DFT results

bare TiC(100) versus amorphous HfO2 with 6.7 OH per nm², initial uptake of MoO2Cl2 after the inhibitor (dimethylamino)trimethylsilane (100 Pa; a layer with a one-molecule gap in each cell wherever it stays), precursor at 10 Pa | transition-state theory on rev-vdW-DF2//r2SCAN+rVV10 (no better than guessing on published processes) (remark: this method missed its lab check on sticking probabilities; first steps on ideal surfaces, not a film's selectivity; one patch of a glass that a learned potential made; this approach missed its lab check on selectivity) | log₁₀ of the uptake-rate ratio of TiC(100) to HfO$_2$ at 250 °C 0.6